Simulation summary

With optB88-vdW, we obtain for Be10ZnCdO12 (P1) (remark: doubtful: the cell isn't fully relaxed) an orientationally averaged effective hole mass (harmonic average) of 1.753 m_e. Calculations on Tl2AlInSe4 (I-42m) with PW91 yield an orientationally averaged effective hole mass (harmonic average) of 0.473 m_e. Calculations on rock-salt SrO (Fm-3m) with PBE yield an orientationally averaged effective hole mass (harmonic average) of 0.862 m_e and a maximum zone-centre vibrational frequency of the computational cell of 306.4 cm⁻¹. Calculations on a freestanding sheet of BN (P-6m2) (5 layers) with r2SCAN+rVV10 yield an orientationally averaged effective hole mass (harmonic average) of 2.844 m_e. With revPBE+D3(BJ), we obtain for Ge2AsP (Cm) an orientationally averaged effective hole mass (harmonic average) of 0.331 m_e. Calculations on Mg2SnSiN4 (Pc) with PBEsol (remark: doubtful) yield an orientationally averaged effective hole mass (harmonic average) of 1.949 m_e. Calculations on ZrSnSiGeO8 (Pmmm) with mBJ yield an orientationally averaged effective hole mass (harmonic average) of 2.952 m_e. Calculations on a freestanding sheet of rhombohedral WS2 (3 layers) with PBE+rVV10L yield an orientationally averaged effective hole mass (harmonic average) of 0.779 m_e.